Calculated properties

With r2SCAN+rVV10, we obtain for the reaction HF(g) → HF(surface, split or whole) on initially bare monoclinic HfO₂ (1̄11) surface at a HF coverage of 5.3 nm⁻² (surface area of 1.31 nm² per cell) (remark: not checked against measurements; a rebuilt layer, which a real surface needn't reach) a mean differential reaction energy over the range from zero to this coverage of -1.96 eV and an interval-averaged reaction energy (coverage from 3.1/nm² to the current coverage) of -1.77 eV. With RPA@PBEsol//r2SCAN+rVV10, we obtain for the reaction HBr(g) → HBr(surface, split or whole) on initially bare monoclinic ZrO₂ (1̄11) surface at a HBr coverage of 1.5 nm⁻² (surface area of 1.33 nm² per cell) (remark: not checked against measurements) a mean differential reaction energy over the range from zero to this coverage of -2.01 eV. Calculations on the reaction 2 N(surface) + 3/2 O2(g) → 3 O(surface) + N2(g) on rearranged form of bare β-Si3N4(0001), after replacing 2 N by 3 O at 1.3 places per nm² (1.50 nm² cell) with r2SCAN+rVV10 (remark: not checked against measurements; a rebuilt layer, which a real surface needn't reach; its edge-sharing tetrahedra may be unusually reactive) yield a mean differential reaction energy over the range from zero to this coverage of -10.72 eV. Calculations on the reaction HCl(g) → HCl(surface, split or whole) on H-terminated Si(111) (one H per top Si atom) with 1.7 HCl per nm² adsorbed (surface area of 1.15 nm² per cell) with RPBE//r2SCAN+rVV10 (remark: r2SCAN+rVV10 missed its lab check on metals; a rebuilt layer, which a real surface needn't reach) yield a mean differential reaction energy over the range from zero to this coverage of 0.06 eV and an interval-averaged reaction energy (coverage from 0.9/nm² to the current coverage) of 0.10 eV. Calculations on the reaction HF(g) → HF(surface, split or whole) on amorphous InGaZnO₄ with OH (rearranged, 6.9 HF adsorbed per nm²) (surface area of 1.16 nm² per cell) with RPBE//r2SCAN+rVV10 (remark: not checked against measurements; a rebuilt layer, which a real surface needn't reach; one patch of a glass that a learned potential made) yield a mean differential reaction energy over the range from zero to this coverage of -0.72 eV and an interval-averaged reaction energy (coverage from 5.2/nm² to the current coverage) of -0.66 eV. Calculations on the reaction F(g) → F(surface) on initially bare W(110), after adsorbing 21.2 F per nm² (0.85 nm² cell) with RPBE//r2SCAN+rVV10 (remark: r2SCAN+rVV10 missed its lab check; a rebuilt layer, which a real surface needn't reach) yield a mean differential reaction energy over the range from zero to this coverage of -4.26 eV. Calculations on the reaction H2S(g) → S(surface) + H2(g) on Ni(100) + 4.2 S/nm² (adsorbed on the bare surface) (surface area of 0.96 nm² per cell) with rev-vdW-DF2//r2SCAN+rVV10 (remark: r2SCAN+rVV10 missed its lab check; its electronic state is in doubt) yield a mean differential reaction energy over the range from zero to this coverage of -2.78 eV. With r2SCAN+rVV10, we obtain for the reaction S(g) → S(surface) on Mo(100) + 10.1 S/nm² (adsorbed on the bare surface) (surface area of 0.79 nm² per cell) (remark: this method missed its lab check; r2SCAN+rVV10's magnetism here may be an artefact) a mean differential reaction energy over the range from zero to this coverage of -6.17 eV.